DFT results

Formula & Case & Functional & Remark & Result \\
\hline
amorphous MoO$_{3}$ slab with a surface OH density of 4.1 per nm², modeling the native oxide on molybdenum & reaction O-H* + Ru(tmm)(CO)3 → O-Ru(CO)3(tmm·H)* (Ru(tmm)(CO)3 = tricarbonyl(trimethylenemethane)ruthenium) at a full inhibitor layer of bis(dimethylamino)dimethylsilane (bound by SiMe2(NMe2)2 + H* → SiC4H12N* + C2H7N; 2.0 per nm²), 1.46 nm² cell & r2SCAN+rVV10 & not checked against measurements; one patch of a glass that a learned potential made & reaction energy (from the separated reactants to the adsorbed products) -0.11 eV \\
bare Cu(111) & reaction Ru(tmm)(CO)3 → Ru(tmm)(CO)2* + CO* (Ru(tmm)(CO)3 = tricarbonyl(trimethylenemethane)ruthenium) at a full inhibitor layer of butyl(dimethylamino)dimethylsilane (bound by SiMe2(nBu)(NMe2) → SiC8H20N* + ½ H2; 1.3 per nm²), less one molecule per cell,, 1.48 nm² cell & r2SCAN+rVV10 & - & Bader charge of the reacting Cu atom at the transition state 0.14 e; Bader charge of the reacting Ru atom at the transition state 0.61 e; Bader charge of the reacting C atom at the transition state 0.74 e \\
amorphous Si$_{3}$N$_{4}$ surface with 4.3 NH$_{2}$ nm⁻² and 4.3 NH nm⁻² & HfCl4 adsorbed on a full inhibitor layer of pinacolborane (bound by HBpin + H* → BC6H12O2* + H2; 1.7 per nm²), 1.16 nm² cell & ωB97M-V//r2SCAN+rVV10 & not checked against measurements; one patch of a glass that a learned potential made; the slab has a lower form & molecular adsorption energy (negative if bound) -1.94 eV \\
bare TiN(100) & reaction [C6H6N]* + ZrCp(NMe2)3 → NMe2* + [C6H6N]Zr(C5H5)(NMe2)2* (ZrCp(NMe2)3 = (cyclopentadienyl)tris(dimethylamido)zirconium) at a full inhibitor layer of aniline (bound by aniline → C6H6N* + ½ H2; 4.5 per nm²), less one molecule per cell,, 1.78 nm² cell, gas at 10 Pa & transition-state theory on rev-vdW-DF2//r2SCAN+rVV10 & not checked against measurements; with estimated vibrations & log10 of the rate constant of the reaction from the adsorbed state in s⁻¹ (250 °C) -14.8 \\
amorphous HfO2 with 6.7 OH per nm² & reaction Hf(NMe2)4 → HfC8H24N4(H)* (in which the surface's O-H bond parts, with what it took from the surface in brackets; Hf(NMe2)4 = tetrakis(dimethylamido)hafnium) at a full inhibitor layer of dichlorodimethylsilane (bound by SiMe2Cl2 + H* → SiC2H6Cl* + HCl; 3.3 per nm²), 1.19 nm² cell, gas at 10 Pa & transition-state theory on rev-vdW-DF2//r2SCAN+rVV10 & not checked against measurements; one patch of a glass that a learned potential made; with estimated vibrations & log10 of the rate constant of the reaction from the adsorbed state in s⁻¹ (250 °C) 2.3 \\
clean ruthenium (0001) surface & reaction Ru(EtCp)(dmpd) → C14H19Ru* + H* (by C-H scission; Ru(EtCp)(dmpd) = (2,4-dimethylpentadienyl)(ethylcyclopentadienyl)ruthenium) at a full inhibitor layer of ethanol (bound by EtOH → C2H5O* + ½ H2; 5.7 per nm²), less one molecule per cell,, 1.57 nm² cell, gas at 10 Pa & transition-state theory on rev-vdW-DF2//r2SCAN+rVV10 & not checked against measurements; assumes that the H is carried off; the inhibitors move aside, over an unknown barrier; with estimated vibrations & log10 of the net rate per site in s⁻¹, ignoring competing reactions (150 °C) -11.6; log10 of the net rate per site in s⁻¹, ignoring competing reactions (250 °C) -9.6; log10 of the net rate per site in s⁻¹, ignoring competing reactions (350 °C) -8.2 \\
OH-covered wurtzite CoO(0001) (5.7 bridging OH/nm²) as a model for the native oxide on Co & Hf(NO3)4 adsorbed, 1.40 nm² cell & HSE06-D3(BJ)//r2SCAN+rVV10 & not checked against measurements; includes a rearrangement of the surface; the adsorbed molecule has a nearly broken bond & molecular adsorption energy (negative if bound) -2.77 eV \\
disordered RuO2 layer on Ru(0001), with 3.8 OH per nm² (a model of ruthenium's native oxide) & H2 adsorbed on a full inhibitor layer of acetylacetone (enol) (bound by Hacac + OH* → C5H7O2* + H2O; 2.5 per nm²), 1.57 nm² cell & transition-state theory on rev-vdW-DF2//r2SCAN+rVV10 & r2SCAN+rVV10 missed its lab check on layers' densities and losses; its electronic state is in doubt; may be too slow, as its settled product isn't used; one patch of a glass that a learned potential made & Arrhenius activation energy of molecular desorption (250 °C) 0.01 eV; log10 of the rate constant of molecular desorption in s⁻¹ (150 °C) 12.7; log10 of the rate constant of molecular desorption in s⁻¹ (250 °C) 12.8; log10 of the rate constant of molecular desorption in s⁻¹ (350 °C) 12.8; log10 of the rate constant of molecular desorption in s⁻¹ (450 °C) 12.8 \\